Simulation summary

- amorphous ZnSnO3: r2SCAN+rVV10 (remark: a learned potential made the glass) material density 6.42 g/cm³
- baddeleyite-type (P21/c) ZrO2 with 6.25% of O sites left empty and no charge compensation of the vacancies, relaxed lattice, Zr32O60 simulation cell: r2SCAN+rVV10 mass density ρ 5.778 g/cm³, effective polar optical phonon frequency 359 cm^-1